Calculated properties

Q: What does PBE+rVV10L give for the (100) face of Ir1 Pt1 Si2 (space group Pmn2₁) (film thickness 7.1 Å) (remark: doubtful: it includes the strain energy of another functional's geometry)?
A: The surface energy is 2.26 J/m2.

Task: estimate the DFT-HSE06 result for Ge1 Sb2 Se1 Te3 (space group R3m).
Answer: computed band gap 0.53 eV

Task: estimate the DFT-PBEsol result for the (100) face of Cr1 Fe4 (space group C2/m) (film thickness 17.2 Å).
Answer: work function 4.21 eV

Q: What does DFT-r2SCAN give for Hg incorporated on the Al sublattice (site 2 of 3) in Al3 Ga1 In2 N6 (space group P3m1) (1 in every 9 substituted) (remark: doubtful: the moment doesn't fit the electron count, so bands are partly filled on this k-mesh)?
A: The net spin moment of the cell is 0.572 μB and the largest spin moment on one atom is 0.097 μB.

Task: estimate the rSCAN result for the (010) surface of Pt2GeSi (space group P21/m) (5.5 Å film) (remark: doubtful: it includes the strain energy of another functional's geometry).
Answer: surface energy 1.34 J/m2

Q: What does DFT-PBE give for Pd1 Pt1 Si2 (space group Pmc2₁)?
A: The density of states within about 0.4 eV of the Fermi level is 0.278 states/eV per atom.

Q: What does DFT-PBE give for the (11-20) surface of CuPt-ordered InGaSb2 (space group R3m) (11.2 Å film)?
A: The electron affinity is 3.97 eV.

Q: What does MACE-MPA-0 (machine-learned potential) give for Cd2 Hf1 O6 Sn1 (space group R3)?
A: The elastic constant C44 is 74.41 GPa and the highest zone-centre vibration of the computed cell is 703.6 cm⁻¹.

Q: What does DFT-PBE give for the (001) surface of MgAg2 (space group Cmcm) (7.1 Å film)?
A: The density of states within about 0.2 eV of the Fermi level is 0.354 states/eV per atom.

Task: estimate the DFT-PBE result for Ba2 O6 Sn1 Ta1 (space group Fm3̄m) (remark: doubtful: the cell and its end members may not have kept one structure).
Answer: energy of mixing from BaSnO3 and BaTaO3 in the Pm-3m structure -65.18 meV/atom

Task: estimate the DFT-PBEsol result for AlB2-type MoB₂.
Answer: density of states within about 0.4 eV of the Fermi level 0.479 states/eV per atom, Drude plasma energy (mean over directions) 8.310 eV, Drude plasma energy (in the basal plane) 7.955 eV, Drude plasma energy (along c) 8.977 eV, resistivity times mean free path, ρλ (mean over directions) 5.188 10⁻¹⁶ Ω m² and resistivity times mean free path, ρλ (in the basal plane) 5.560 10⁻¹⁶ Ω m²

Task: estimate the DFT-r2SCAN result for ordered Cd₀.₅Hg₀.₅S₀.₁₂₅Se₀.₁₂₅Te₀.₇₅ (space group Pmm2).
Answer: density 6.633 g/cm³, mean distance to the nearest neighbour 2.725 Å, lattice constant a 9.131 Å, lattice constant b 9.139 Å, lattice constant c 6.386 Å and mean distance from Cd to its 4 nearest neighbours 2.782 Å

Task: estimate the LAK result for a two-dimensional structure of Sc2 Te3 (space group R3̄m) (3-layer slab).
Answer: ionization energy 5.41 eV

Task: estimate the SCAN result for the neutral Sr vacancy (next to 6 Sn) in In1 Sn1 Sr1 (space group P6₃/mmc) (calculated in a cell of 36 atoms).
Answer: computed gap between filled and empty levels 0.000 eV

Q: What does MACE-MPA-0 (machine-learned potential) give for Ge incorporated on the Si sublattice (next to 1 Co, 6 Ni and 6 Si) in Co1 Ni3 Si4 (space group R3) (1 in every 16 substituted)?
A: The substitution energy is 0.72 eV.

Task: estimate the DFT-PBEsol result for As incorporated on the Se sublattice in ordered PbSe₀.₅Te₀.₅ (space group R3̄m) (1 in every 7 substituted).
Answer: lattice constant a 4.415 Å, lattice constant c 21.79 Å, mean distance from the doped site to its 6 nearest neighbours 2.970 Å and change in volume per atom -1.189 %